Calculated properties

Within rev-vdW-DF2, the barium lead tin oxide BaPbSn2O6 [Amm2] (+0.8% (001) biaxial strain) is found to have an energy relative to the unstrained cell of 1.400 meV/atom and a mean in-plane stress, positive in tension of 2.216 GPa. the hafnium zirconium niobium nitride HfZrNbN3 [P-3m1] (-1.5% (0001) biaxial strain) was studied in PET-OMat-S (machine-learned potential), where its energy relative to the unstrained cell equals 5.550 meV/atom and its mean in-plane stress, positive in tension equals -5.109 GPa. Within DFT-r2SCAN, TaK2SbO6 [P4/mmm] (uniaxial strain ε = +1% along [110]) is found to have an energy relative to the unstrained cell of 1.069 meV/atom and a uniaxial stress, positive in tension of 2.982 GPa. TiHf2CN2 [I4mm] (-1% (001) biaxial strain) was studied in MACE-MPA-0 (machine-learned potential), where its energy relative to the unstrained cell equals 4.397 meV/atom and its mean in-plane stress, positive in tension equals -6.408 GPa. Within DFT-PBEsol, Na2CO3 [C2/m] (+3% biaxial strain in (001), no Poisson relaxation) is found to have an energy relative to the unstrained cell of 8.493 meV/atom and a mean in-plane stress, positive in tension of 3.667 GPa. the iron gallium antimonide Fe2GaSb [P21] (-1.6% (001) biaxial strain) was studied in SevenNet-0 (machine-learned potential), where its energy relative to the unstrained cell equals 3.215 meV/atom and its mean in-plane stress, positive in tension equals -2.299 GPa. Hg2Cd2SeTe3 [R3m] (-0.75% (0001) biaxial strain) was studied in PET-MAD-S 1.6+D3(BJ) (machine-learned potential), where its energy relative to the unstrained cell equals 0.837 meV/atom and its mean in-plane stress, positive in tension equals -0.547 GPa. intermetallic Mn2NiZn [P4/mmm] (uniaxial strain ε = +2% along [100]) was studied in PET-OMat-S (machine-learned potential), where its energy relative to the unstrained cell equals 0.607 meV/atom and its uniaxial stress, positive in tension equals 0.682 GPa. Within MACE-MPA-0 (machine-learned potential), 4H-Ag (uniaxial strain ε = -0.75% along [1-100]) is found to have an energy relative to the unstrained cell of 0.237 meV/atom and a uniaxial stress, positive in tension of -0.559 GPa. Within PET-MAD-S 1.6 (machine-learned potential), Pd3Nb2Se8 [Pbam] (+2% biaxial strain in the (001) plane, other dimensions held) is found to have an energy relative to the unstrained cell of 2.454 meV/atom and a mean in-plane stress, positive in tension of 0.905 GPa. Within CHGNet 0.3.0 (machine-learned potential), CuGe3Te4 [Cmmm] (uniaxial [001] strain of +1.6%, laterally clamped) is found to have an energy relative to the unstrained cell of 1.137 meV/atom and a uniaxial stress, positive in tension of 0.798 GPa. Within PET-OMat-S (machine-learned potential), L12 Fe3Pt [Pm-3m] (+2% uniaxial strain along [001]) is found to have an energy relative to the unstrained cell of 0.999 meV/atom and a uniaxial stress, positive in tension of 1.326 GPa. Within DFT-r2SCAN, Ge2SeTe [Cm] (-0.75% uniaxial strain along [010]) is found to have an energy relative to the unstrained cell of 0.305 meV/atom and a uniaxial stress, positive in tension of -0.485 GPa. In4SbP3 [P-43m] (+2.4% biaxial strain in (001), no Poisson relaxation) was studied in DFT (LDA), where its energy relative to the unstrained cell equals 12.38 meV/atom and its mean in-plane stress, positive in tension equals 2.960 GPa. Within PET-MAD-S 1.6 (machine-learned potential), wurtzite GaN (+1.5% (11-20) biaxial strain) is found to have an energy relative to the unstrained cell of 6.201 meV/atom and a mean in-plane stress, positive in tension of 5.727 GPa. the yttrium scandium indium nitride YSc2In2N5 [R-3m] (+1.6% (0001) biaxial strain) was studied in PET-OMAD-S (machine-learned potential), where its energy relative to the unstrained cell equals 7.484 meV/atom and its mean in-plane stress, positive in tension equals 5.931 GPa. Within rigid-ion Morse (force field), Sr3Ti2SnO9 [P4/mmm] (+2.4% uniaxial strain along [100], other dimensions held) is found to have an energy relative to the unstrained cell of 5.494 meV/atom and a uniaxial stress, positive in tension of 5.607 GPa. SnGeSe2 [R-3m] (+1.5% uniaxial strain along [1-100]) was studied in PET-OMAD-S (machine-learned potential), where its energy relative to the unstrained cell equals 0.884 meV/atom and its uniaxial stress, positive in tension equals 0.778 GPa. Within MACE-MPA-0 (machine-learned potential), the zirconium tantalum carbide Zr2Ta3C5 [R-3m] (-2.4% (0001) biaxial strain) is found to have an energy relative to the unstrained cell of 27.92 meV/atom and a mean in-plane stress, positive in tension of -16.07 GPa. KLaHf2O6 [I-42m] (+3% uniaxial strain along [001]) was studied in DFT-PBEsol, where its energy relative to the unstrained cell equals 9.921 meV/atom and its uniaxial stress, positive in tension equals 7.519 GPa. intermetallic Co5Pd3 [P-6m2] (uniaxial strain ε = +0.5% along [0001]) was studied in MEAM (force field), where its energy relative to the unstrained cell equals 0.246 meV/atom and its uniaxial stress, positive in tension equals 1.246 GPa. Within DFT-r2SCAN, Cd2STe [P3m1] (+3% (0001) biaxial strain) is found to have an energy relative to the unstrained cell of 12.79 meV/atom and a mean in-plane stress, positive in tension of 2.194 GPa. Within r2SCAN+D3(BJ)-ATM, In5PAs4 [I-4] (-1% (001) biaxial strain) is found to have an energy relative to the unstrained cell of 1.449 meV/atom and a mean in-plane stress, positive in tension of -0.850 GPa. Within rev-vdW-DF2, PbBr2 [Pnma] (+2% uniaxial strain along [100]) is found to have an energy relative to the unstrained cell of 0.878 meV/atom and a uniaxial stress, positive in tension of 0.410 GPa.